DFT results

GeSiN2O in Cm, No. 8
functional: HSE06@PBE
computed smallest direct gap: 4.928 eV